1. unsupported (101) nanosheet comprising 6 cationic layers of t-ZrO2 (P42/nmc), Miller indices based on a 3.6 × 3.6 × 5.2 Å unit cell, unpassivated, 1 Mg_Zr + 1 V_O per 45 Å² cell, Mg in the first subsurface cation layer: one-shot HSE06 on r²SCAN+rVV10 orbitals and geometries (remark: not checked against measurements) Mg solution energy with rocksalt MgO as source and monoclinic ZrO2 as sink 0.043 eV per Mg
2. (0001)-cut slab of B4 (wurtzite, P63mc) ZnO with 7 cationic layers and vacuum on both sides, 2×2 periodicity with 2 × (OH⁻ on the positive-polarization face + H⁺ on the negative-polarization face), Mg_Zn doping of 1 per 36 Å² cell in the outermost cation layer at the negative-polarization face: r²SCAN+rVV10 (remark: not checked against measurements) solution energy (taking up rock-salt MgO and giving off wurtzite ZnO) 0.240 eV per Mg